bare β-Si<sub>3</sub>N<sub>4</sub> (10-10) surface, surface N atom (bonded to 3 Si; 2.0 Å below the adsorbate-free surface's top heavy atom; N-Si 1.73 to 1.77 Å) beside reacted HfCl4 (split into Cl2Hf (on N and Si) and 2 × Cl (on Si)), at a coverage of 0.76/nm²
functional: PBEsol ΔSCF on r2SCAN+rVV10 geometries
remark: its lab check passed, but had no case like this; other products may be lower
N 1s binding energy (referenced to the vacuum level of the adsorbate-free surface, calibrated to one measured line): 403.69 eV
N 1s CLS relative to the substrate component: 0.03 eV